Relaxed structures from a DFT study of the As vacancy at the perfect screw dislocation in GaAs (F-43m)

They can include metastable forms and reference structures, such as a clean host or a free molecule. Learned potentials proposed many of the starting structures, and made any amorphous part.

The defect in the dipole's cell (As287Ga288, net moment 1 μB), relaxed in r2SCAN:
575
Lattice="21.2493 -19.6576 2.0034 20.655 19.6576 -2.0062 0 0 16.0337" pbc="T T T"
Ga 30.111 10.225 -0.986
As 27.792 9.426 -0.771
Ga 13.836 6.904 -0.679
As 13.836 9.361 -0.747
As 25.484 6.172 -0.588
Ga 16.151 10.192 -0.595
Ga 23.126 10.257 -0.578
As 16.143 12.648 -0.552
Ga 25.43 13.548 -0.6
As 18.512 6.13 -0.509
Ga 20.824 6.968 -0.499
As 20.81 9.423 -0.534
As 23.112 12.714 -0.509
Ga 18.454 13.483 -0.467
Ga 18.544 3.678 -0.368
As 18.424 15.937 -0.313
Ga 20.725 16.786 -0.288
Ga 33.522 0.392 0
Ga 40.696 0.403 0.035
As 20.64 19.235 -0.024
Ga 5.78 0.481 0.115
As 25.71 -3.643 0.381
Ga 14.12 -2.95 0.379
Ga 28.003 -2.74 0.435
As 5.685 2.922 0.386
Ga 35.995 3.642 0.438
As 33.676 2.829 0.603
Ga 8.002 3.698 0.62
As 11.851 -3.881 0.691
As 8.008 6.165 0.733
As 30.399 -6.923 0.839
Ga 11.809 -6.297 0.768
Ga 31.298 6.925 0.867
As 10.333 9.411 0.982
As 31.289 9.388 0.965
As 9.459 -6.976 1.112
Ga 29.02 3.568 1.064
As 29 6.065 1.122
Ga 10.328 6.947 1.061
Ga 32.696 -6.081 1.191
Ga 12.659 10.198 1.206
As 32.661 -3.571 1.274
As 12.726 2.79 1.328
Ga 26.624 10.259 1.267
As 15.015 6.103 1.372
Ga 24.311 6.987 1.421
As 17.319 9.388 1.426
As 24.3 9.444 1.407
As 26.617 12.725 1.353
Ga 14.968 13.47 1.437
Ga 7.034 -2.771 1.527
As 26.69 2.876 1.515
Ga 15.03 3.643 1.517
As 21.995 6.156 1.511
Ga 17.331 6.931 1.471
Ga 19.634 10.222 1.472
As 19.617 12.677 1.53
Ga 21.929 13.515 1.521
As 4.734 -3.648 1.585
Ga 34.998 -2.876 1.612
Ga 22.022 3.701 1.64
As 10.709 -0.566 1.66
As 19.717 2.855 1.67
As 21.888 15.968 1.686
Ga 26.804 0.428 1.763
As 34.842 -0.425 1.943
Ga 12.944 0.374 1.916
As 17.509 -0.445 2.019
As 24.48 -0.394 1.952
Ga 2.268 0.436 2.009
Ga 19.806 0.408 1.959
Ga 37.188 0.392 2.034
As 6.949 -0.335 2.098
As 19.998 -16.803 2.295
Ga 22.304 -15.954 2.309
As 22.209 -3.681 2.286
Ga 17.569 -2.898 2.271
Ga 24.515 -2.834 2.319
As 22.282 -13.498 2.444
As 19.928 -6.977 2.439
Ga 22.24 -6.136 2.443
As 15.267 -3.748 2.4
As 37.171 2.833 2.393
Ga 4.53 3.729 2.407
Ga 17.634 -12.727 2.491
Ga 24.594 -12.661 2.517
As 17.625 -10.271 2.54
As 24.592 -10.202 2.546
Ga 19.939 -9.434 2.49
Ga 15.276 -6.203 2.535
As 15.319 -13.556 2.589
As 26.909 -6.902 2.608
As 29.248 -3.618 2.613
Ga 10.607 -2.913 2.61
Ga 26.905 -9.358 2.68
As 9.174 3.014 2.722
Ga 32.535 3.653 2.717
Ga 12.963 -9.484 2.75
As 12.965 -7.032 2.767
Ga 29.238 -6.089 2.793
As 32.476 6.112 2.826
Ga 30.113 10.232 3.017
Ga 9.069 0.608 3.069
As 11.521 6.114 3.135
As 33.905 -7.002 3.192
Ga 8.286 -6.105 3.18
As 30.158 2.985 3.159
Ga 11.524 3.646 3.228
Ga 27.817 6.923 3.176
As 27.801 9.4 3.218
Ga 13.838 6.931 3.333
As 13.824 9.396 3.267
As 8.309 -3.633 3.36
Ga 31.54 -2.954 3.379
As 25.485 6.161 3.409
Ga 16.146 10.202 3.413
Ga 23.121 10.249 3.427
Ga 25.424 13.54 3.398
Ga 25.505 3.708 3.524
As 18.503 6.12 3.498
Ga 20.818 6.959 3.506
As 20.805 9.415 3.473
As 16.132 12.659 3.455
As 23.108 12.705 3.496
Ga 18.445 13.491 3.543
As 36.202 -3.73 3.582
As 16.218 2.82 3.581
Ga 18.532 3.663 3.639
Ga 38.507 -2.894 3.712
Ga 3.535 -2.838 3.65
As 23.197 2.882 3.657
As 18.41 15.946 3.702
Ga 20.714 16.792 3.727
Ga 23.283 0.435 3.915
Ga 29.872 0.728 3.853
As 3.374 -0.398 3.996
As 20.991 -0.419 3.971
As 27.782 -0.404 3.966
As 38.438 -0.443 3.969
Ga 16.267 0.379 3.962
Ga 40.734 0.405 4.014
As 20.621 19.24 4.009
As 13.938 -0.478 4.066
Ga 5.644 0.437 4.079
Ga 33.93 0.409 4.11
As 23.475 -16.772 4.289
Ga 18.829 -15.99 4.334
As 18.737 -3.72 4.288
Ga 21.037 -2.868 4.255
Ga 18.761 -6.174 4.436
As 25.689 -3.648 4.399
Ga 14.074 -2.923 4.385
As 5.706 2.906 4.396
As 18.803 -13.534 4.474
As 25.759 -13.474 4.528
Ga 21.116 -12.694 4.458
As 21.105 -10.237 4.497
Ga 23.419 -9.4 4.534
As 16.452 -7.015 4.525
As 23.407 -6.943 4.475
Ga 28.016 -2.852 4.515
As 31.733 -0.626 4.493
Ga 36.001 3.649 4.461
Ga 14.15 -12.754 4.639
Ga 16.458 -9.469 4.561
Ga 25.721 -6.107 4.568
As 33.691 2.813 4.647
Ga 28.073 -12.654 4.699
As 14.145 -10.304 4.708
As 28.073 -10.202 4.706
As 11.74 -3.663 4.675
Ga 7.995 3.833 4.681
Ga 11.755 -6.15 4.766
As 7.986 6.255 4.758
Ga 30.399 -9.424 4.938
As 30.408 -6.97 4.858
Ga 31.297 6.942 4.891
As 10.336 9.414 4.997
As 31.288 9.401 4.972
As 9.448 -6.959 5.125
Ga 10.332 6.957 5.07
Ga 32.76 -6.301 5.209
As 28.969 6.164 5.189
As 32.798 -3.883 5.308
Ga 28.932 3.716 5.293
Ga 12.66 10.192 5.259
Ga 26.616 10.254 5.255
As 12.722 2.741 5.368
As 15.009 6.088 5.38
Ga 24.309 6.98 5.427
As 17.317 9.385 5.432
As 24.297 9.436 5.408
As 26.604 12.715 5.353
Ga 7.052 -2.813 5.501
Ga 15.03 3.62 5.535
As 21.994 6.152 5.514
Ga 17.328 6.925 5.481
Ga 19.634 10.221 5.48
As 19.618 12.679 5.536
Ga 14.972 13.454 5.466
Ga 21.933 13.517 5.527
As 4.738 -3.663 5.585
Ga 35.07 -2.947 5.617
As 26.628 2.909 5.564
Ga 22.021 3.698 5.647
Ga 9.033 0.555 5.677
As 19.716 2.854 5.673
As 21.896 15.974 5.692
Ga 19.797 0.405 5.926
Ga 26.626 0.474 5.925
As 17.509 -0.453 5.961
As 35.136 -0.498 5.988
As 6.822 -0.391 6.03
As 24.362 -0.398 5.992
Ga 37.379 0.382 6.049
Ga 12.854 0.334 6.131
Ga 2.265 0.435 6.058
As 20.006 -16.805 6.301
Ga 22.309 -15.96 6.314
As 22.194 -3.687 6.3
Ga 17.558 -2.902 6.263
Ga 24.497 -2.84 6.344
As 15.259 -3.755 6.38
As 37.199 2.819 6.396
Ga 4.528 3.727 6.391
As 22.286 -13.505 6.451
Ga 17.635 -12.726 6.503
Ga 24.596 -12.665 6.527
Ga 19.936 -9.435 6.502
As 19.921 -6.98 6.453
Ga 15.275 -6.209 6.53
Ga 22.231 -6.141 6.456
As 15.321 -13.555 6.61
As 17.623 -10.271 6.554
As 24.585 -10.211 6.555
As 26.893 -6.937 6.612
As 29.226 -3.683 6.632
Ga 12.961 -9.477 6.727
Ga 26.903 -9.393 6.684
As 12.957 -7.023 6.715
As 9.168 2.87 6.655
Ga 29.216 -6.139 6.796
Ga 10.606 -3.014 6.823
Ga 32.436 3.643 6.767
As 32.464 6.107 6.839
As 31.673 -0.644 7.016
Ga 30.109 10.235 7.031
As 10.697 -0.588 7.081
As 11.507 6.106 7.14
Ga 8.266 -6.115 7.196
Ga 31.567 -3.07 7.222
As 30.12 2.848 7.238
Ga 11.48 3.643 7.205
Ga 27.771 7.017 7.213
As 27.78 9.46 7.233
As 33.903 -7.014 7.287
Ga 13.836 6.905 7.346
As 13.833 9.363 7.286
As 8.268 -3.656 7.397
As 25.466 6.181 7.431
Ga 16.15 10.189 7.427
Ga 23.13 10.252 7.435
Ga 25.432 13.541 7.409
As 18.516 6.128 7.507
Ga 20.83 6.962 7.518
As 20.813 9.419 7.481
As 16.139 12.645 7.475
As 23.113 12.71 7.505
As 36.198 -3.753 7.635
As 16.248 2.825 7.599
Ga 25.475 3.73 7.584
Ga 18.449 13.483 7.556
Ga 38.497 -2.902 7.74
Ga 3.548 -2.831 7.654
As 23.171 2.888 7.68
Ga 18.55 3.674 7.651
As 18.413 15.937 7.719
Ga 20.716 16.785 7.736
As 27.749 -0.405 7.949
Ga 33.822 0.324 7.928
As 3.467 -0.387 8.017
As 20.909 -0.42 7.992
Ga 16.441 0.387 7.968
Ga 23.19 0.44 7.954
As 20.627 19.233 8.019
As 14.195 -0.497 8.055
As 38.433 -0.457 8.056
Ga 40.716 0.401 8.062
Ga 5.774 0.48 8.135
As 23.471 -16.77 8.304
Ga 18.841 -15.985 8.342
As 18.712 -3.718 8.295
Ga 21.012 -2.869 8.264
Ga 29.951 0.556 8.278
Ga 18.746 -6.173 8.446
As 25.676 -3.666 8.404
Ga 14.122 -2.948 8.396
As 5.684 2.921 8.405
Ga 35.98 3.616 8.447
As 18.81 -13.533 8.481
As 25.762 -13.475 8.541
Ga 21.119 -12.695 8.464
As 21.105 -10.241 8.505
Ga 23.417 -9.405 8.544
As 16.435 -7.01 8.535
As 23.402 -6.951 8.484
Ga 27.983 -2.822 8.502
Ga 16.445 -9.467 8.572
Ga 25.715 -6.118 8.574
As 33.672 2.742 8.61
Ga 8 3.696 8.639
Ga 14.134 -12.741 8.651
Ga 28.069 -12.634 8.745
As 14.124 -10.279 8.716
As 28.073 -10.186 8.734
As 11.852 -3.878 8.706
Ga 11.81 -6.293 8.784
As 8.008 6.163 8.752
As 30.398 -6.956 8.869
Ga 31.293 6.959 8.904
Ga 30.405 -9.416 8.954
As 10.334 9.404 9.006
As 31.294 9.416 8.986
As 9.459 -6.968 9.127
Ga 10.329 6.943 9.082
Ga 32.702 -6.147 9.244
Ga 28.949 3.827 9.223
As 28.947 6.248 9.183
Ga 12.655 10.202 9.247
As 12.73 2.791 9.347
Ga 26.62 10.27 9.291
As 32.674 -3.672 9.368
As 15.019 6.101 9.392
As 17.323 9.386 9.445
As 24.3 9.449 9.427
As 26.618 12.732 9.37
Ga 7.034 -2.772 9.542
Ga 15.034 3.641 9.536
As 21.997 6.156 9.534
Ga 17.336 6.929 9.49
Ga 24.31 6.992 9.454
Ga 19.638 10.219 9.49
As 19.62 12.675 9.548
Ga 14.963 13.469 9.468
Ga 21.931 13.511 9.538
As 4.735 -3.652 9.599
Ga 35.006 -2.922 9.632
As 26.666 2.903 9.561
As 10.713 -0.564 9.675
As 19.72 2.855 9.697
Ga 22.025 3.7 9.681
As 21.888 15.964 9.705
Ga 12.95 0.375 9.933
Ga 26.592 0.436 9.908
As 34.857 -0.486 9.998
As 17.51 -0.445 10.047
As 24.327 -0.397 9.992
Ga 2.258 0.433 10.039
Ga 19.806 0.409 10.002
As 6.95 -0.335 10.115
Ga 37.182 0.37 10.062
As 20.006 -16.805 10.315
Ga 22.308 -15.954 10.328
As 22.18 -3.692 10.3
Ga 17.57 -2.897 10.292
Ga 24.475 -2.837 10.338
As 15.268 -3.745 10.418
As 37.165 2.817 10.403
Ga 4.529 3.729 10.427
As 22.283 -13.5 10.462
Ga 17.627 -12.739 10.507
Ga 24.594 -12.662 10.535
Ga 19.931 -9.442 10.508
As 19.916 -6.986 10.457
Ga 22.224 -6.144 10.461
As 15.311 -13.578 10.604
As 17.618 -10.281 10.557
As 24.589 -10.204 10.564
As 26.902 -6.906 10.622
Ga 15.279 -6.199 10.554
As 29.243 -3.621 10.618
Ga 10.61 -2.91 10.627
Ga 26.902 -9.361 10.697
As 9.175 3.014 10.74
Ga 32.483 3.643 10.736
Ga 12.967 -9.47 10.77
As 12.968 -7.021 10.785
Ga 29.227 -6.086 10.801
Ga 30.04 0.602 10.805
As 32.485 6.109 10.833
Ga 30.115 10.251 11.042
Ga 9.071 0.608 11.084
Ga 8.288 -6.1 11.197
As 30.137 3.009 11.153
Ga 11.524 3.646 11.247
As 11.523 6.114 11.154
As 33.895 -6.996 11.259
Ga 27.796 6.992 11.258
As 13.827 9.393 11.292
As 27.792 9.45 11.265
As 8.312 -3.629 11.375
Ga 31.51 -2.817 11.392
As 25.482 6.176 11.448
Ga 13.84 6.929 11.354
Ga 16.149 10.202 11.433
Ga 23.124 10.251 11.449
Ga 25.428 13.537 11.42
As 18.507 6.119 11.518
Ga 20.821 6.959 11.53
As 20.809 9.415 11.492
As 16.134 12.659 11.479
As 23.111 12.706 11.514
As 36.176 -3.737 11.632
As 16.222 2.818 11.602
Ga 25.52 3.718 11.574
Ga 18.447 13.491 11.561
Ga 38.48 -2.897 11.743
Ga 3.537 -2.843 11.667
As 23.21 2.887 11.7
Ga 18.534 3.663 11.664
As 18.406 15.945 11.721
Ga 20.71 16.79 11.744
As 27.916 -0.312 11.86
As 3.377 -0.402 12.016
As 20.996 -0.413 12.028
As 38.376 -0.449 12.032
Ga 16.27 0.379 11.988
Ga 23.29 0.441 12.012
As 20.614 19.239 12.027
As 13.941 -0.476 12.087
Ga 33.755 0.334 12.133
Ga 5.645 0.437 12.097
Ga 40.688 0.398 12.054
As 23.474 -16.774 12.311
Ga 18.82 -15.998 12.346
As 18.739 -3.718 12.31
Ga 21.039 -2.864 12.283
As 25.667 -3.637 12.396
Ga 14.078 -2.92 12.405
Ga 27.956 -2.746 12.434
As 31.493 -0.513 12.355
As 5.707 2.907 12.414
As 18.8 -13.54 12.49
As 25.76 -13.473 12.546
Ga 21.112 -12.697 12.474
As 21.102 -10.239 12.514
As 16.454 -7.013 12.543
As 23.405 -6.941 12.49
Ga 18.762 -6.172 12.457
Ga 35.98 3.635 12.463
Ga 16.459 -9.468 12.578
Ga 23.416 -9.398 12.551
Ga 25.717 -6.093 12.576
As 33.686 2.784 12.633
Ga 14.149 -12.752 12.652
Ga 28.074 -12.65 12.717
As 14.149 -10.301 12.723
As 28.075 -10.196 12.723
As 11.743 -3.657 12.693
Ga 7.995 3.836 12.698
Ga 11.759 -6.142 12.785
As 7.987 6.259 12.774
As 30.405 -6.953 12.866
Ga 31.298 6.949 12.898
Ga 30.401 -9.41 12.953
As 10.335 9.426 13.011
As 31.294 9.407 12.986
As 9.451 -6.944 13.144
Ga 10.332 6.966 13.086
As 28.992 6.138 13.209
Ga 32.727 -6.202 13.25
Ga 29.032 3.664 13.276
Ga 12.656 10.214 13.271
Ga 26.615 10.265 13.302
As 32.711 -3.764 13.36
As 12.721 2.74 13.385
As 15.011 6.083 13.396
As 17.32 9.384 13.448
As 24.297 9.443 13.436
As 26.604 12.722 13.386
Ga 7.055 -2.813 13.517
As 21.995 6.156 13.54
Ga 17.328 6.925 13.497
Ga 24.308 6.988 13.457
Ga 19.636 10.221 13.496
Ga 14.968 13.473 13.482
Ga 21.937 13.518 13.544
As 4.743 -3.665 13.603
As 26.707 2.899 13.579
Ga 15.029 3.617 13.552
As 19.623 12.679 13.551
Ga 35.004 -2.919 13.652
Ga 9.035 0.556 13.691
As 19.72 2.855 13.698
Ga 22.026 3.702 13.675
As 21.902 15.974 13.704
As 17.514 -0.451 13.991
As 6.826 -0.391 14.045
As 24.54 -0.364 14.027
Ga 19.802 0.406 13.969
Ga 26.903 0.455 13.957
As 34.939 -0.489 14.081
Ga 12.85 0.333 14.149
Ga 2.26 0.435 14.074
Ga 37.228 0.368 14.102
As 19.992 -16.808 14.32
Ga 22.299 -15.964 14.332
As 22.217 -3.671 14.319
Ga 17.564 -2.9 14.286
As 15.264 -3.752 14.399
Ga 24.521 -2.807 14.359
As 37.169 2.818 14.413
Ga 4.527 3.729 14.407
As 22.283 -13.506 14.468
Ga 17.631 -12.729 14.518
Ga 24.595 -12.663 14.544
Ga 19.938 -9.431 14.519
As 19.931 -6.973 14.471
Ga 15.278 -6.206 14.548
Ga 22.243 -6.128 14.473
As 15.319 -13.563 14.619
As 17.625 -10.271 14.57
As 24.587 -10.207 14.57
As 26.896 -6.922 14.619
As 29.163 -3.645 14.57
Ga 12.965 -9.473 14.742
Ga 26.905 -9.382 14.697
As 12.961 -7.019 14.732
As 9.169 2.871 14.671
Ga 32.462 3.654 14.724
Ga 29.217 -6.102 14.793
Ga 10.606 -3.014 14.841
As 32.478 6.114 14.838
As 10.694 -0.588 15.099
Ga 31.076 -0.086 15.051
As 30.272 2.574 15.087
Ga 8.267 -6.112 15.22
Ga 31.415 -2.758 15.2
Ga 11.478 3.646 15.22
As 11.506 6.109 15.154
Ga 27.807 6.968 15.232
As 33.898 -6.984 15.29
As 8.268 -3.654 15.417
As 36.182 -3.733 15.648
As 16.243 2.824 15.615
Ga 25.506 3.716 15.557
Ga 3.553 -2.831 15.669
As 23.198 2.883 15.694
Ga 38.485 -2.9 15.755
As 3.475 -0.385 16.026
As 20.973 -0.41 16.011
As 28.264 -0.335 15.965
Ga 16.43 0.388 15.985
Ga 23.286 0.431 15.959
As 14.188 -0.499 16.072
As 38.403 -0.452 16.057
As 23.468 -16.77 16.319
As 18.729 -3.71 16.314
Ga 21.033 -2.859 16.282
Ga 18.82 -15.993 16.358
As 18.804 -13.536 16.497
Ga 21.115 -12.695 16.48
As 21.109 -10.238 16.521
As 23.419 -6.938 16.5
Ga 18.755 -6.166 16.463
As 25.764 -13.47 16.556
Ga 16.45 -9.462 16.587
Ga 23.423 -9.395 16.56
As 16.443 -7.005 16.552
Ga 25.737 -6.099 16.586
Ga 14.143 -12.737 16.659
As 14.13 -10.275 16.729
As 28.077 -10.174 16.747
Ga 28.071 -12.626 16.76
Ga 30.408 -9.393 16.965
